| formula | system | method | remark | Hf 4f7/2 core-level shift with respect to the substrate line [eV] |
|---|---|---|---|---|
| clean (001)-oriented monoclinic HfO$_{2}$ surface | surface Hf atom (bonded to 5 O, and to Cl of the adsorbate; 0.9 Å below the adsorbate-free surface's top heavy atom; Hf-O 1.97 to 2.45 Å, Hf-adsorbate Cl 2.76 Å; one of 2 alike) beside reacted Si2Cl6 (split into Cl4Si2 (on O) and 2 × Cl (on Hf)), coverage = 0.95/nm2 | PBEsol ΔSCF on r2SCAN+rVV10 geometries | its lab check passed, but had no case like this; the surface is metastable, as it has a lower form; other products may be lower; less sure for a transition metal in a compound | -0.27 |